Computed values

- HfZrVS6 in P3m1, at the lattice parameters of HfZrVSe6: LDA density of states within about 0.2 eV of the Fermi level 0.347 states/eV per atom, spin polarisation near the Fermi level 91.39 %, largest spin moment on one atom 1.119 μB
- ZrV5CN5 in P3m1, +2% biaxial strain in the (0001) plane, other dimensions held: PBEsol calculated band gap 0.00 eV